First-principles data

Compound, Symmetry, Case, Theory, Result
Al2 As2 Ca1, P63/mmc, -, r2SCAN, elastic constant C33 122.7 GPa; elastic constant C44 41.44 GPa; Poisson's ratio (Hill average) 0.215; longitudinal speed of sound in a polycrystal 5.992 km/s; transverse speed of sound in a polycrystal 3.611 km/s; elastic Debye temperature 416.4 K
S1 Zr1, P-62m, -, r2SCAN, elastic constant C33 230.6 GPa; elastic constant C44 76.38 GPa; Poisson's ratio (Hill average) 0.301; longitudinal speed of sound in a polycrystal 6.210 km/s; transverse speed of sound in a polycrystal 3.314 km/s; elastic Debye temperature 407.2 K
Ag2 Ga1 Pd1 Sc4, R-3m, -, r2SCAN, elastic constant C33 163.1 GPa; elastic constant C44 35.01 GPa; Poisson's ratio (Hill average) 0.332; longitudinal speed of sound in a polycrystal 4.817 km/s; transverse speed of sound in a polycrystal 2.417 km/s; elastic Debye temperature 301.9 K
Cu1 Ga1 Hf1, P-62m, -, PBEsol, elastic constant C33 210.2 GPa; elastic constant C44 105.0 GPa; Poisson's ratio (Hill average) 0.263; longitudinal speed of sound in a polycrystal 4.794 km/s; transverse speed of sound in a polycrystal 2.718 km/s; elastic Debye temperature 360.6 K
Rb2CaSnTe4, I-42m, -, r2SCAN, elastic constant C33 44.34 GPa; elastic constant C44 5.83 GPa; Poisson's ratio (Hill average) 0.295; longitudinal speed of sound in a polycrystal 2.427 km/s; transverse speed of sound in a polycrystal 1.310 km/s; elastic Debye temperature 128.4 K
TaW6Ti, P4/mmm, -, PBEsol, elastic constant C33 443.1 GPa; elastic constant C44 100.7 GPa; Poisson's ratio (Hill average) 0.325; longitudinal speed of sound in a polycrystal 4.946 km/s; transverse speed of sound in a polycrystal 2.521 km/s; elastic Debye temperature 335.2 K
P1 Pd1 Rh1, P4/nmm, with the lattice vectors of RhPdAs, HSE06, elastic constant C33 215.8 GPa; elastic constant C44 16.66 GPa; Poisson's ratio (Hill average) 0.314
Ba2PdS, R-3m, -, HSE06, elastic constant C33 60.18 GPa; elastic constant C44 22.72 GPa; Poisson's ratio (Hill average) 0.273; longitudinal speed of sound in a polycrystal 3.466 km/s; transverse speed of sound in a polycrystal 1.936 km/s; elastic Debye temperature 198.2 K
Pt5InGe, P4/mmm, -, HISS, elastic constant C33 306.7 GPa; elastic constant C44 87.13 GPa; Poisson's ratio (Hill average) 0.338; longitudinal speed of sound in a polycrystal 4.385 km/s; transverse speed of sound in a polycrystal 2.171 km/s; elastic Debye temperature 287.4 K
Al3 Cu1 P2 Te2, P-4m2, -, r2SCAN, elastic constant C33 102.0 GPa; elastic constant C44 45.09 GPa; Poisson's ratio (Hill average) 0.284; longitudinal speed of sound in a polycrystal 5.457 km/s; transverse speed of sound in a polycrystal 2.995 km/s; elastic Debye temperature 345.9 K
Br2 Cl1 Rb3, P-3m1, -, HSE06, elastic constant C33 19.54 GPa; elastic constant C44 10.14 GPa; Poisson's ratio (Hill average) 0.274; longitudinal speed of sound in a polycrystal 2.714 km/s; transverse speed of sound in a polycrystal 1.514 km/s; elastic Debye temperature 146.1 K
Cd4 Mn1 Rh2, P4/mmm, -, r2SCAN, elastic constant C33 121.6 GPa; elastic constant C44 56.44 GPa; largest spin moment on one atom 4.268 μB; Poisson's ratio (Hill average) 0.371; longitudinal speed of sound in a polycrystal 3.960 km/s; transverse speed of sound in a polycrystal 1.792 km/s
Mg2Zn4SeTe5, P3m1, -, PBEsol, elastic constant C33 87.03 GPa; elastic constant C44 13.36 GPa; Poisson's ratio (Hill average) 0.329; longitudinal speed of sound in a polycrystal 3.753 km/s; transverse speed of sound in a polycrystal 1.893 km/s; elastic Debye temperature 206.8 K
Ni7 Ti1, P-6m2, -, PBEsol, elastic constant C33 388.2 GPa; elastic constant C44 68.10 GPa; largest spin moment on one atom 0.329 μB; Poisson's ratio (Hill average) 0.334; longitudinal speed of sound in a polycrystal 6.139 km/s; transverse speed of sound in a polycrystal 3.067 km/s
Ga1 Ni6 Zr1, P4/mmm, -, r2SCAN, elastic constant C33 262.6 GPa; elastic constant C44 114.9 GPa; Poisson's ratio (Hill average) 0.329; longitudinal speed of sound in a polycrystal 5.739 km/s; transverse speed of sound in a polycrystal 2.899 km/s; elastic Debye temperature 423.4 K
B1 Pd2, I4/mcm, with the lattice vectors of Co2B, r2SCAN, elastic constant C33 1140 GPa; elastic constant C44 130.2 GPa; Poisson's ratio (Hill average) 0.401; longitudinal speed of sound in a polycrystal 8.799 km/s; transverse speed of sound in a polycrystal 3.581 km/s; elastic Debye temperature 589.1 K